First-principles data

Within r2SCAN ΔSCF on r2SCAN+rVV10 geometries, a surface O atom (bonded to H and Zn, and to B of the adsorbate; donating an H bond to O; 0.6 Å above the adsorbate-free surface's top heavy atom) beside reacted B2H6 (rearranged) on hydroxyl-covered wurtzite-type ZnO(0001) bearing 5.6 bridge-bonded OH groups per square nanometer (coverage 0.92 × 10¹⁴ cm⁻²) (remark: its lab check passed, but had no case like this; the slab has an unscreened polarization field; other products may be lower) is found to have a relaxation contribution to the O 1s chemical shift with respect to the substrate peak of 1.29 eV.